First-principles data

CoNi$_2$Ge (space group I4/mmm, No. 139) by r²SCAN => unscreened plasma energy of free electrons 3.56 eV, least unscreened plasma energy over polarisations 3.46 eV, lowest plasmon 18.69 eV, plasmonic quality −ε1/ε2 at 633 nm 0.37, sunlight absorbed by an opaque piece 35 %, daylight through a 10 nm film 21 %
ZnIn2Te3S (space group P1) by r2SCAN+rVV10 => distance to the next valence band 0.02 eV
ZnRhBa (space group P$\bar{6}$m2, No. 187) by r²SCAN => volume 25.3 Å³ per atom
Nb$_3$Ta$_4$ (space group R$\bar{3}$m, No. 166) by r²SCAN => reflectance (450 nm) 48 %, reflectance (550 nm) 43 %, reflectance (633 nm) 47 %, reflectance (650 nm) 52 %